We ran r2SCAN+rVV10 on HgCdTe$_2$(100) (P-4m2) [zincblende (110)] with a Pd$_3$Te$_2$(010) (Cmcm) overlayer and found that its minimum atom–atom distance between film and substrate is 2.65 Å and its interface dipole Δ is -0.0267 eV. We ran r2SCAN+rVV10 on P-31m Ta2N(10-10) on Pna21 LiB3O5(100) and found that its minimum atom–atom distance between film and substrate is 1.54 Å and its interface dipole Δ is 0.919 eV. When Cmcm VB(001) on P42/nmc ZrO2(100), fit 2 is calculated with r2SCAN+rVV10, the minimum atom–atom distance between film and substrate is 1.42 Å and the interface dipole Δ is 1.26 eV. When SiO$_2$(10-10) (P3$_2$21) with a K$_2$Pt(110) (Fm-3m) overlayer is calculated with r2SCAN+rVV10, the minimum atom–atom distance between film and substrate is 2.22 Å. We ran r2SCAN+rVV10 on Bi$_2$O$_2$Te(101) (I4/mmm) with a Sb$_2$Te(0001) (P-3m1) overlayer and found that its minimum atom–atom distance between film and substrate is 3.36 Å and its interface dipole Δ is 0.486 eV. When InGaO$_3$(10-10) (P6$_3$/mmc) with a Nb$_5$B$_6$(010) (Cmmm) overlayer is calculated with r2SCAN+rVV10, the minimum atom–atom distance between film and substrate is 2.25 Å and the interface dipole Δ is -0.0914 eV. We ran r2SCAN+rVV10 on BaCl$_2$(100) (Pnma) with a CoSi(100) (P2$_1$3) overlayer and found that its minimum atom–atom distance between film and substrate is 2.27 Å and its interface dipole Δ is 0.294 eV. When P-4m2 Si3Ge(112) [diamond structure (110)] on Im-3 IrSb3(110) is calculated with r2SCAN+rVV10, the minimum atom–atom distance between film and substrate is 2.37 Å. When Im-3m Ta(110) on Pnma MoO3(100) is calculated with r2SCAN+rVV10, the minimum atom–atom distance between film and substrate is 1.95 Å and the interface dipole Δ is -1.60 eV. We ran r2SCAN+rVV10 on BaAu$_2$P$_4$(001) (Fddd) with an YSi$_2$(103) (I4$_1$/amd) overlayer and found that its minimum atom–atom distance between film and substrate is 2.23 Å. When TiP$_2$S$_6$(100) (Fdd2) with a ScAs(100) (Fm-3m) overlayer is calculated with r2SCAN+rVV10, the minimum atom–atom distance between film and substrate is 2.65 Å and the interface dipole Δ is -0.853 eV. When CdSe(110) (F-43m) with a Ti$_3$B$_4$(001) (Immm) overlayer, coincidence cell 2 is calculated with r2SCAN+rVV10, the minimum atom–atom distance between film and substrate is 2.60 Å and the interface dipole Δ is -0.572 eV.